Calculated properties

crystal	system	theory	remark	reaction energy (each species adsorbed separately) [eV]
reaction Ru(dmpd)2* → Ru(CH3C(CH)CHC(CH2)CH3)(dmpd)* + H* on Ru(0001)	dmpd: 2,4-dimethylpentadienyl	optB88-vdW//rev-vdW-DF2	this method puts whole depositions too far uphill	-3.06
CHCHCO(ads) → CCHCO(ads) + H(ads) on the Rh(111) surface	-	optB88-vdW//rev-vdW-DF2	not checked against measurements	0.04